Simulation summary

PET-OMAD-S (machine-learned potential) gives YAgSn (P-62m) (remark: without LO-TO splitting) a highest zone-center phonon of 181 cm-1.
GGA-PBEsol gives CoGe (Pnma) (remark: doubtful) a density of states within about 0.4 eV of the Fermi level of 0.692 states/eV per atom.